amorphous In-Ga-Zn oxide (In:Ga:Zn = 1:1:4), O atom (bonded to 1 In and 3 Zn at 2.00 to 2.15 Å), defect-free, quenched sample 2; r²SCAN (remark: such values missed their lab check; a learned potential made the glass; the sign means little, as η is near 1); quadrupole coupling C_Q of ¹⁷O: 2.24 MHz; field-gradient asymmetry η: 0.96
rutile tin(IV) oxide, magnesium on the tin site, most stable configuration of each charge state; HSE06 (remark: the supercell may bias an open shell's anisotropy; not checked against measurements); transition level above the valence band top at a hydrostatic volume change of -1.5% (0/-1): 0.937 eV; transition level above the valence band top at a hydrostatic volume change of +1.5% (0/-1): 0.952 eV; transition level above the valence band top at -2% biaxial strain in the (001) plane (0/-1): 0.927 eV; transition level above the valence band top at +2% biaxial strain in the (001) plane (0/-1): 0.966 eV; transition level above the valence band top at -1% strain under uniaxial stress along [100] (0/-1): 0.946 eV; transition level above the valence band top at +1% strain under uniaxial stress along [100] (0/-1): 0.949 eV
an isolated pair of neutral C and K atoms, lowest electronic state found, classical scattering by the repulsive part of the potential, by centre-of-mass energy; scalar-relativistic ωB97M-V (remark: not checked against measurements); momentum-transfer cross section (at 100 eV): 2.05 Å²; momentum-transfer cross section (at 300 eV): 1.13 Å²; momentum-transfer cross section (at 1000 eV): 0.452 Å²; momentum-transfer cross section (at 3000 eV): 0.174 Å²
β-Ga2O3 (space group C2/m), P on Ga's site, charge +2, on the Ga site with 4 O at 1.84 to 1.87 Å, atom: O with 1 P at 1.55 Å and 1 Ga at 2.14 Å, 1.6 Å from the defect; r²SCAN ΔSCF (remark: such values missed their lab check); core-level O 1s binding-energy shift (relative to the same site in the perfect crystal): 1.76 eV; core-level O 1s binding-energy shift (relative to the mean over O's sites in the perfect crystal): 1.87 eV; initial-state part of the O 1s shift (relative to the same site in the perfect crystal): 1.24 eV; final-state (screening) part of the O 1s shift (relative to the same site in the perfect crystal): 0.52 eV